- (11-20) Cd3S2Te surface [P3m1], 10.7 Å thick film: GGA-PBEsol surface energy γ 0.28 J/m^2
- (101) Li6S2Se surface [I4/mmm], 7.9 Å thick film: vdW-DF (remark: doubtful: it includes the strain energy of another functional's geometry) surface energy γ 0.57 J/m^2